SG4 run on BeCdSeTe (space group Pmm2) (remark: doubtful) finished: mean electronic relative permittivity = 7.933, long-wavelength refractive index (mean over directions) = 2.817